First-principles data

formula & system & theory & remark & result \\
\hline
the gas-phase reaction Mg(thd)2 → Mg(thd) + thd & thd: 2,2,6,6-tetramethyl-3,5-heptanedionato & PBE0-D3(BJ) & not checked against measurements & enthalpy of bond dissociation at 298 K 519.1 kJ mol⁻¹; ΔrS(298 K, 1 bar) 236 J/(mol K) \\
gas-phase reaction ZrCl4(NMe3) → ZrCl4 + NMe3 & - & ωB97M(2)//PBE0-D3(BJ) & not checked against measurements & enthalpy of bond dissociation at 298 K 104.0 kJ mol⁻¹ \\